When PON in I-43m is calculated with DFT-r2SCAN, the theoretical density is 1.85 g/cc, the decomposition energy (negative if stable) is 17 meV per atom and the atomization energy per atom is 4.94 eV per atom.

When Ag4CuI5 in P4/n is calculated with r2SCAN+rVV10, the theoretical density is 6.18 g/cc, the decomposition energy (negative if stable) is 19 meV per atom and the atomization energy per atom is 2.64 eV per atom. Experimentally, Ag4CuI5 (miersite, F-43m) has a density of 5.64 g/cm³.

We ran DFT-r2SCAN on YAg3S2Cl2 in R-3m and found that its theoretical density is 5.34 g/cc, its decomposition energy (negative if stable) is 105 meV per atom and its atomization energy per atom is 3.75 eV per atom.

We ran r2SCAN+rVV10 on NbTe3Br in C2/c and found that its theoretical density is 5.79 g/cc, its decomposition energy (negative if stable) is 39 meV per atom and its atomization energy per atom is 3.67 eV per atom.

We ran DFT-r2SCAN on YTi3B8 in P6/mmm and found that its theoretical density is 4.74 g/cc, its decomposition energy (negative if stable) is 19 meV per atom, its atomization energy per atom is 6.60 eV per atom and its density of states at the Fermi energy is 0.17 per eV per atom.

We ran DFT-r2SCAN on MgB2C in Cmcm and found that its theoretical density is 2.54 g/cc, its decomposition energy (negative if stable) is 129 meV per atom, its atomization energy per atom is 5.51 eV per atom and its density of states at the Fermi energy is 0.05 per eV per atom.

We ran DFT-r2SCAN on AlB2-type ScB2 and found that its theoretical density is 3.67 g/cc, its decomposition energy (negative if stable) is -463 meV per atom, its atomization energy per atom is 6.37 eV per atom and its density of states at the Fermi energy is 0.28 per eV per atom. Experiment gives it a density of 3.642 g/cm³ (AlB2 type).

When HfTaN2 in R-3m is calculated with DFT-r2SCAN, the theoretical density is 14.53 g/cc, the decomposition energy (negative if stable) is 197 meV per atom, the atomization energy per atom is 7.42 eV per atom and the density of states at the Fermi energy is 0.32 per eV per atom.

When Zr4AlC4O in I4/m is calculated with DFT-r2SCAN, the theoretical density is 6.12 g/cc, the atomization energy per atom is 7.13 eV per atom and the density of states at the Fermi energy is 0.158 per eV per atom.

We ran DFT-r2SCAN on YAuO2 in R-3m and found that its theoretical density is 8.00 g/cc, its decomposition energy (negative if stable) is 60 meV per atom and its atomization energy per atom is 5.75 eV per atom.

When CaHg3Ti4O12 in Im-3 is calculated with DFT-r2SCAN, the theoretical density is 7.51 g/cc, the decomposition energy (negative if stable) is 50 meV per atom and the atomization energy per atom is 5.25 eV per atom.

When YZrN2 in R-3m is calculated with DFT (LDA), the theoretical density is 6.86 g/cc, the decomposition energy (negative if stable) is -13 meV per atom and the density of states at the Fermi energy is 0.23 per eV per atom.

When CaTiO3 in R-3 is calculated with DFT-r2SCAN, the theoretical density is 3.73 g/cc and the atomization energy per atom is 6.46 eV per atom. Measurements on CaTiO3 (orthorhombic, Pnma) find a density of 4.1 g/cm³.

When BiAl2S4 in P4/nnc is calculated with r2SCAN+rVV10, the theoretical density is 3.87 g/cc, the decomposition energy (negative if stable) is -19 meV per atom and the atomization energy per atom is 4.22 eV per atom.

When Th3SnO8 in P2/c is calculated with DFT-r2SCAN, the theoretical density is 9.21 g/cc, the decomposition energy (negative if stable) is 49 meV per atom and the atomization energy per atom is 7.21 eV per atom.

We ran DFT-r2SCAN on CsAgSiTe3 in P222_1 and found that its theoretical density is 5.13 g/cc, its decomposition energy (negative if stable) is 59 meV per atom and its atomization energy per atom is 2.96 eV per atom.

When Bi2SnTe4 in R-3m is calculated with r2SCAN+rVV10, the theoretical density is 7.30 g/cc, the decomposition energy (negative if stable) is -4 meV per atom and the atomization energy per atom is 2.91 eV per atom. Experiment gives it a density of 7.49 g/cm³ (trigonal, calculated from lattice parameters).

We ran DFT-r2SCAN on K2GaAlSe4 in C2/c and found that its theoretical density is 3.58 g/cc, its decomposition energy (negative if stable) is 0 meV per atom and its atomization energy per atom is 3.53 eV per atom.

When In6ReO12 in R-3 is calculated with DFT-r2SCAN, the theoretical density is 7.57 g/cc, the decomposition energy (negative if stable) is 42 meV per atom and the atomization energy per atom is 4.71 eV per atom.

When FeAlN2 in P-4m2 is calculated with DFT-r2SCAN, the theoretical density is 4.29 g/cc, the decomposition energy (negative if stable) is 27 meV per atom and the atomization energy per atom is 5.32 eV per atom.

We ran r2SCAN+rVV10 on ScOI in C2/m and found that its theoretical density is 4.67 g/cc, its decomposition energy (negative if stable) is -25 meV per atom and its atomization energy per atom is 5.68 eV per atom.

We ran DFT-r2SCAN on NaLuF4 in P2_1/m and found that its theoretical density is 5.62 g/cc and its atomization energy per atom is 5.35 eV per atom.

When Sc6Ti2O13 in Cm is calculated with DFT-r2SCAN, the theoretical density is 3.57 g/cc and the atomization energy per atom is 7.04 eV per atom.

We ran DFT-r2SCAN on LiPd2Be15 in R-3m and found that its theoretical density is 3.60 g/cc, its decomposition energy (negative if stable) is 31 meV per atom, its atomization energy per atom is 3.89 eV per atom and its density of states at the Fermi energy is 0.14 per eV per atom.

When LiGe3N4 in Pbca is calculated with r2SCAN+rVV10, the theoretical density is 5.00 g/cc, the decomposition energy (negative if stable) is 28 meV per atom and the atomization energy per atom is 4.53 eV per atom.

We ran optB88-vdW on Tl3GeTe3 in R-3 and found that its theoretical density is 6.92 g/cc and its decomposition energy (negative if stable) is 28 meV per atom. When Tl3GeTe3 (triclinic, P-1) is measured, the density is 7.68 g/cm³ (X-ray density).

When RbNi2P2 in C2/m is calculated with DFT-r2SCAN, the theoretical density is 4.41 g/cc, the decomposition energy (negative if stable) is -54 meV per atom, the atomization energy per atom is 3.96 eV per atom and the density of states at the Fermi energy is 0.27 per eV per atom.

When NaY2RuIrH12 in R3m is calculated with DFT-r2SCAN, the theoretical density is 5.05 g/cc, the decomposition energy (negative if stable) is 7 meV per atom and the atomization energy per atom is 3.57 eV per atom.

When CaAl2Si2-type BaCd2As2 in P-3m1 is calculated with r2SCAN+rVV10, the theoretical density is 6.25 g/cc, the decomposition energy (negative if stable) is -87 meV per atom and the atomization energy per atom is 3.00 eV per atom.

When Mg3SbAs in P3m1 is calculated with r2SCAN+rVV10, the theoretical density is 3.82 g/cc, the decomposition energy (negative if stable) is 37 meV per atom and the atomization energy per atom is 2.86 eV per atom.

When LiB2C2 in Pnnm is calculated with DFT-r2SCAN, the theoretical density is 1.95 g/cc, the decomposition energy (negative if stable) is 216 meV per atom, the atomization energy per atom is 5.92 eV per atom and the density of states at the Fermi energy is 0.23 per eV per atom.

We ran r2SCAN+rVV10 on Ni2RhIr2 in Cm and found that its theoretical density is 15.99 g/cc, its decomposition energy (negative if stable) is 29 meV per atom, its atomization energy per atom is 6.16 eV per atom and its density of states at the Fermi energy is 1.07 per eV per atom.